Simulation summary

Q: What does r2SCAN molecular dynamics give for the recoil ejection of Mo from the surface of initially adsorbate-free Mo(100) slab with F added at an areal density of 5.1 nm⁻² (kick along the outward normal to the Mo atom, which has 9 Mo-Mo and 1 Mo-F bonds to the surface and lies 1.48 Å below the highest atom, 0.79 nm² cell at 0 K, one trajectory after a recoil of 7.082 eV)?
A: The restoring force on the molybdenum atom at t = 15.25 fs is 4.86 eV/Å, the restoring force on the molybdenum atom at t = 32.52 fs is 2.21 eV/Å, the restoring force on the molybdenum atom at t = 51.16 fs is 1.65 eV/Å, the restoring force on the molybdenum atom at t = 74.04 fs is 1.53 eV/Å, the restoring force on the molybdenum atom at t = 103.46 fs is 1.10 eV/Å and the restoring force on the molybdenum atom at t = 136.15 fs is 0.75 eV/Å.